{"compound": "TiV5Sn2", "space_group": "P-4m2", "system": "Ta substituting for Ti, 1 in 4", "method": "r²SCAN", "substitution energy [eV]": 0.34}
{"compound": "beta-tungsten diphosphide", "system": "Co dopant on a W site, 1 in every 12 substituted", "method": "MACE-MPA-0 (machine-learned potential)", "substitution energy [eV]": 1.17}
{"compound": "TaSi2 (tantalum disilicide)", "space_group": "P3212", "system": "Be dopant on a Si site, 1 in every 18 substituted", "method": "r²SCAN+SOC", "remark": "doubtful: it includes the strain energy of another functional's geometry", "substitution energy [eV]": 0.41}
{"compound": "Pb3O4", "space_group": "P42/mbc", "system": "Sb substituting for Pb (6-fold site), 1 in 12", "method": "GGA-PBEsol", "substitution energy [eV]": -1.56}
{"compound": "Ti3RuCoCu", "space_group": "P4mm", "system": "Sc substituting for Ti (next to 4 Co, 4 Ru and 6 Ti), 1 in 12", "method": "GGA-PBEsol", "substitution energy [eV]": 0.18}
{"compound": "arsenopyrite-type iridium pernitride", "system": "Er dopant on an Ir site, 1 in every 12 substituted", "method": "GGA-PBEsol", "substitution energy [eV]": -1.67}
{"compound": "intermetallic ScPd2Cu", "space_group": "P4/mmm", "system": "Co dopant on a Cu site, 1 in every 8 substituted", "method": "HSE", "substitution energy [eV]": 0.75}
{"compound": "intermetallic Ta7Mo", "space_group": "P2/m", "system": "W dopant on a Ta site (site 2 of 4), 1 in every 28 substituted", "method": "PET-OMat-S (machine-learned potential)", "substitution energy [eV]": -0.10}
{"compound": "awaruite (FeNi3)", "system": "Bi dopant on a Ni site, 1 in every 24 substituted", "method": "PET-OMat-S (machine-learned potential)", "substitution energy [eV]": 2.24}
{"compound": "intermetallic ZrIrGa5", "space_group": "P4/mmm", "system": "Li dopant on a Ga site (12-fold site), 1 in every 20 substituted", "method": "HSE", "remark": "doubtful", "substitution energy [eV]": -0.36}
{"compound": "intermetallic LaScGa2", "space_group": "P4/mmm", "system": "Hf dopant on a La site, 1 in every 8 substituted", "method": "SevenNet-0 (machine-learned potential)", "remark": "doubtful: it relaxed to a cell whose proportions differ from the given one's by over 8%", "substitution energy [eV]": 0.66}
{"compound": "1T-TiS2", "space_group": "P-3m1", "system": "Ag substituting for Ti, 1 in 9", "method": "rVV10", "substitution energy [eV]": 5.66}
{"compound": "intermetallic YbAu2", "space_group": "I4/mmm", "system": "Ta dopant on an Yb site, 1 in every 9 substituted", "method": "MACE-MPA-0 (machine-learned potential)", "substitution energy [eV]": 3.02}
{"compound": "intermetallic BaFeAl3", "space_group": "Pm-3m", "system": "Mn dopant on a Fe site, 1 in every 7 substituted", "method": "r²SCAN", "substitution energy [eV]": 0.11}
{"compound": "Nb5Cu4Si4 (niobium copper silicide)", "space_group": "I4/m", "system": "Pb dopant on a Si site, 1 in every 12 substituted", "method": "vdW-DF-C09", "remark": "doubtful: it includes the strain energy of another functional's geometry", "substitution energy [eV]": 3.51}
{"compound": "rock-salt gallium telluride", "space_group": "Fm-3m", "system": "Pt dopant on a Ga site, 1 in every 27 substituted", "method": "DFT-LDA", "remark": "doubtful", "substitution energy [eV]": -0.80}